{"compound": "amorphous In-Ga-O with In:Ga = 2:1", "system": "O atom (bonded to 3 In; 3.79 Å from the defect) at interstitial H (charge -1; as H on metal; nearest metals Ga at 1.7 Å, In at 1.9 Å, In at 2.9 Å, In at 3.2 Å and Ga at 3.6 Å)", "method": "r²SCAN", "remark": "such values missed their lab check; a learned potential made the glass; usually not the lowest form at this charge", "quadrupole coupling C_Q of ¹⁷O [MHz]": 5.75, "field-gradient asymmetry η": 0.05}
{"compound": "low-cristobalite SiO₂(101) carrying 4.9 single (Q³) SiOH groups per 100 Å²", "system": "reaction O-SnBr3* + H2O → O-SnBr2(OH)* + HBr (co-reactant's ligand exchange; following O-H* + SnBr4 → O-SnBr3* + HBr; the grafted Sn is bonded to one O of the surface), 1.63 nm² cell", "method": "rev-vdW-DF2//r2SCAN+rVV10", "remark": "not checked against measurements", "adsorption energy before reaction (negative if bound) [eV]": -0.86, "reaction energy (from the separated reactants to the separated products) [eV]": 0.55, "reaction energy (from the separated reactants to the adsorbed products, before desorption) [eV]": 0.10, "desorption energy of the gaseous product [eV]": 0.45}
{"compound": "an extra Pt atom in amorphous Ta2N", "system": "relaxed from the largest voids, mean over sites", "method": "r²SCAN", "remark": "this method missed its lab check; a learned potential made the glass; other atoms move most in some hops; some hops don't start from their lowest state; an estimate, as the glass settled further at some sites; single hops understate the barrier to diffusion", "solution energy at the easiest hop's saddle (against bulk Pt) [eV]": 1.30}
{"compound": "monoclinic ZrO2", "space_group": "P21/c", "system": "C on O's site next to Mg on Zr's site, charge -1, spin 1/2, on the O site with 3 Zr at a mean 2.09 Å, about C1 symmetry, nucleus: O with 4 Zr at 2.05 to 2.28 Å, 2.59 Å from the atom with the most spin", "method": "HSE06", "remark": "this charge is never the stable one", "principal ¹⁷O hyperfine value (smallest in size) [MHz]": -9.63, "principal ¹⁷O hyperfine value (middle in size) [MHz]": -9.76, "principal ¹⁷O hyperfine value (largest in size) [MHz]": -18.9, "core-polarization part of the isotropic ¹⁷O hyperfine coupling [MHz]": 2.02}
{"compound": "amorphous In-Ga-Zn oxide (In:Ga:Zn = 2:1:3)", "system": "O atom (bonded to 3 In and 1 Ga at 1.88 to 2.37 Å), defect-free, quenched sample 4", "method": "r2SCAN with semicore states", "remark": "such values missed their lab check; a learned potential made the glass; the sign means little, as η is near 1", "quadrupole coupling C_Q of ¹⁷O [MHz]": 2.11}
{"compound": "free-standing (001)-cut membrane of rutile-structured SnO₂ (P42/mnm) comprising 10 cationic layers", "system": "with 1 HF taken up on each face per 23 Å² cell", "method": "one-shot HSE06 on r2SCAN+rVV10 orbitals and geometries", "remark": "not checked against measurements; sensitive to the arrangement of H; the k-mesh can miss a band edge", "ionisation energy (face with the higher vacuum level) [eV]": 9.43, "ionisation energy (face with the lower vacuum level) [eV]": 9.37, "electron affinity (face with the higher vacuum level) [eV]": 6.25, "electron affinity (face with the lower vacuum level) [eV]": 6.19, "calculated band gap (counting any surface states) [eV]": 3.18}
{"compound": "monoclinic hafnia", "space_group": "P2₁/c, #14", "system": "V_Hf-Hᵢ pair, net spin 0 μB at charge -1 and 1 μB at charge -2, in a metastable form at charge -2", "method": "r²SCAN", "remark": "one charge is never the lowest (negative U); one vibration describes it poorly; such values missed their lab check", "effective phonon energy (charge -1, along the -1/-2 configuration coordinate) [meV]": 65, "effective phonon energy (charge -2, along the -1/-2 configuration coordinate) [meV]": 33}
{"compound": "Si(110) with one F bonded to every outermost Si atom", "system": "etch step (*Si)(*SiF)SiF2 + Cl(g) → (*Si)SiClF2 + *SiF• (Cl• breaking the Si-Si chain bond; once the site has reacted with 1 F2), 1.25 nm² cell", "method": "HSE06-D3(BJ)//r2SCAN+rVV10", "remark": "not checked against measurements; without the halogen atom's spin-orbit coupling", "reaction energy (from the separated reactants to the product) [eV]": -1.79}
{"compound": "In-Ga-Zn oxide (amorphous, 3:2:1 metal atomic ratio)", "system": "Ga atom (bonded to 4 O; 2.85 Å from the defect) at interstitial H (charge +1; as a hydroxyl; nearest metals Zn at 2.4 Å, In at 2.5 Å, Zn at 2.5 Å, Ga at 2.6 Å and Zn at 2.7 Å)", "method": "r²SCAN", "remark": "not checked against measurements; a learned potential made the glass; without the cell's charged background, about 0.2 eV higher per unit of positive charge; with the core hole its sign may differ", "initial-state Ga 1s binding-energy shift (relative to its element's mean in the defect-free film) [eV]": -0.30, "initial-state Ga 1s binding-energy shift (relative to the same atom without the defect) [eV]": 0.17}
{"compound": "Ru (ruthenium metal)", "space_group": "P6₃/mmc, #194", "system": "I atom adsorption on the (0001) surface, unreconstructed, with the A step (close-packed, with a square microfacet), on the vicinal (01-19) surface with terraces 10.5 Å wide on average, between A and B steps in turn, one I per 8.1 Å of step, with I at the step, bonded to 2 Ru of the step's edge, 2 Ru of the step's foot and 1 Ru of the terrace", "method": "PBEsol", "height above the unrelaxed step edge [Å]": 0.23, "offset from the unrelaxed step edge towards the lower terrace [Å]": 2.18, "shortest I-Ru distance [Å]": 2.73}
{"compound": "clean Mo(110) surface", "system": "surface Mo atom (bonded to 10 Mo, and to O of the adsorbate; 0.1 Å above the adsorbate-free surface's top heavy atom) beside intact adsorbed COS, coverage 0.89 per nm²", "method": "RPBE ΔSCF on r2SCAN+rVV10 geometries", "remark": "its lab check passed, but had no case like this; partly dissociated, with a bond stretched by over 18%; at best metastable, as a reacted form is lower", "core-level Mo 3d5/2 binding energy (from the Fermi level, calibrated to one measured line) [eV]": 227.85, "core-level Mo 3d5/2 binding-energy shift (relative to the substrate's own line) [eV]": -0.04}
{"compound": "cubic BN (F-43m) with C on 1.56% of the N sites (1.3×10²¹ cm⁻³)", "system": "periodic array of neutral dopants, at the undoped r2SCAN lattice, site symmetry 3m, no spin-orbit coupling", "method": "HSE06 on r2SCAN geometries", "remark": "not checked against measurements; another form is close in energy, and other methods may prefer it", "dopant scattering potential for holes (rms matrix element times cell volume, between states 0.75 Å⁻¹ apart and 0.30 eV from the band edge) [eV Å³]": 17}
{"compound": "the gas-phase insertion TiBr4 + GeH2 → Ti(GeH2Br)Br3", "method": "CCSD(T)//ωB97X-D3(BJ)", "remark": "the same calculation in ωB97M-V missed its lab check on transition metals' reaction enthalpies; the bond is only partly broken in the product", "reaction enthalpy at 298 K [kJ/mol]": -106.8}
{"compound": "a-InGaZnO₄ (cooling rate 270 K/ps)", "system": "metal with a share of the trapped electrons at an O vacancy holding one H (charge -1; with two electrons trapped on metals)", "method": "LAK on r2SCAN geometries", "remark": "such values missed their lab check, which had only other elements; a learned potential made the glass; most sites may ionize in a larger cell; some sites aren't minima in HSE06; most sites include a lasting rearrangement of the glass; most sites are probably less stable than at charge +1", "size of the quadrupole coupling C_Q of ¹¹⁵In (mean over the 7 sites where it's bonded to 5 O) [MHz]": 273}
{"compound": "ordered Hf₀.₅Zr₀.₅O₂", "space_group": "Pc, #7", "system": "Sc_Hf-Ta_Hf pair, polar orthorhombic phase, Hf and Zr in alternate (001) planes, charge -1, spin 1/2, about C1 symmetry, nucleus: O with 1 Ta at 2.05 Å, 1 Zr at 2.13 Å and 1 Hf at 2.15 Å, 2.05 Å from the atom with the most spin", "method": "r2SCAN on HSE06 geometries", "quadrupole coupling eQVzz/h of ¹⁷O [MHz]": 2.42, "net spin on the atom (in its Voronoi cell) [electrons]": 0.037}
{"compound": "aqueous reaction with reactants CH₃C(O)OOH and Si(OH)₃(SiH₂PH₂) and products CH₃COOH and Si(OH)₃(OSiH₂PH₂)", "system": "undissociated molecules at 1 mol/L in pure water, no explicit solvent", "method": "ωB97M-V/C-PCM//B3LYP-D4", "remark": "checked against only a few measurements", "Gibbs energy of reaction at 25 °C [kJ/mol]": -553.7}